Calculated properties

According to DFT-HSE06, orthorhombic BaCuMnSe$_{3}$(110) (space group Cmcm) (3.8 Å thin film) has a VBM depth below vacuum of 4.9 eV.